Simulation summary

aluminum nitride, substitutional S impurity at the N site next to a N-site vacancy, charge +1, spin 1/2, about C1 symmetry, nucleus: Al with 3 N at 1.88 to 1.90 Å, 2.67 Å from the atom with the most spin by r2SCAN on HSE06 geometries -> e²qQ/h of ²⁷Al 9.08 MHz, net unpaired spin inside the atomic Voronoi polyhedron 0.135 electrons